First-principles data

Calculations on hexafluorobutadiene adsorbed on hydroxylated rutile SnO2(110), with 4.7 terminal OH and 4.7 bridging OH per nm² (adsorbed without dissociation, 0.78/nm²) with r2SCAN+rVV10 (remark: not checked against measurements; electrons probably enter the slab's conduction band, so it's sensitive to the cell and method; a lower structure may have been missed; depends on the slab's thickness; a bond of the surface opens) yield an adsorbate binding energy Eb (more negative = stronger binding) of -0.74 eV.

With RPBE-D3//r2SCAN+rVV10, we obtain for EtOH adsorbed on Si(100)-(2×1), with one NH2 and one H on each dimer, and every NH2 on the same side of the row (adsorbed without dissociation, 0.85/nm²) (remark: not checked against measurements) an adsorbate binding energy Eb (more negative = stronger binding) of -0.57 eV.

With r2SCAN+rVV10, we obtain for HfCp2Me2 adsorbed on TiN(111), with a full layer of NH in the places of the next N (adsorbed without dissociation, 1.08/nm²) (remark: not checked against measurements; an idealized termination) an adsorbate binding energy Eb (more negative = stronger binding) of -0.79 eV.

With rev-vdW-DF2//r2SCAN+rVV10, we obtain for H2S adsorbed on amorphous SiO2 with 2.1 OSiMe3 and 2.1 OH per nm² (coverage 0.69 per nm², intact) (remark: not checked against measurements; one small patch, and a learned potential made the glass; the surface is metastable, as it has a lower form) an adsorbate binding energy Eb (more negative = stronger binding) of -0.33 eV.

Calculations on B2H6 adsorbed on bare Ge(100), with buckled dimers (p(2×2)) (coverage 0.78 per nm², intact) with ωB97M-V//r2SCAN+rVV10 (remark: the same calculation in r2SCAN+rVV10 missed its lab check; at best metastable, as a reacted form is lower in r2SCAN+rVV10) yield an adsorbate binding energy Eb (more negative = stronger binding) of -0.44 eV.

Calculations on AlN(0001) with NH2 on three of every four top Al atoms and NH3 on the fourth, with adsorbed NO (adsorbed without dissociation, 1.00/nm²) with r2SCAN+rVV10 (remark: not checked against measurements; the slab has an unscreened polarization field) yield an adsorbate binding energy Eb (more negative = stronger binding) of -0.24 eV.

With r2SCAN+rVV10, we obtain for WOCl4 adsorbed on β-Si3N4(0001) with 6.0 NH2 and 6.0 NH per nm² (coverage 0.67 per nm², intact) (remark: not checked against measurements; the gap nearly closes, so it's sensitive to the cell and method) an adsorbate binding energy Eb (more negative = stronger binding) of -1.27 eV.

With ωB97M-V//r2SCAN+rVV10, we obtain for SiH2I2 adsorbed on hydroxylated wurtzite ZnO(10-10), with 3.0 terminal OH, 3.0 bridging OH and 3.0 H2O per nm² (coverage 0.75 per nm², intact) (remark: not checked against measurements; at best metastable, as a reacted form is lower in r2SCAN+rVV10) an adsorbate binding energy Eb (more negative = stronger binding) of -1.36 eV.

Calculations on PH3 adsorbate on a bare m-HfO2(001) slab (adsorbed without dissociation, 0.95/nm²) with HSE06-D3//r2SCAN+rVV10 (remark: not checked against measurements; the surface is metastable, as it has a lower form) yield an adsorbate binding energy Eb (more negative = stronger binding) of -1.02 eV.

Calculations on SiCl4 on fluorinated α-Al2O3(0001) (5.1 terminal and 5.1 bridging F per nm²) (adsorbed without dissociation, 0.73/nm²) with r2SCAN+rVV10 (remark: not checked against measurements) yield an adsorbate binding energy Eb (more negative = stronger binding) of -0.40 eV.

With r2SCAN+rVV10, we obtain for phenol adsorbed on bare NiSi(010), in the setting Pnma, whose b is the shortest axis (coverage 0.89 per nm², intact) (remark: not checked against measurements; the thin slab distorts; the surface is metastable, as it has a lower form) an adsorbate binding energy Eb (more negative = stronger binding) of -1.77 eV.

Calculations on NO on clean Si0.5Ge0.5(100)-p(2×2) with buckled dimers (adsorbed without dissociation, 0.82/nm²) with r2SCAN+rVV10 (remark: this method missed its lab check; one random arrangement of the alloy; at best metastable, as a reacted form is lower in r2SCAN+rVV10; a bond of the surface opens) yield an adsorbate binding energy Eb (more negative = stronger binding) of -1.55 eV.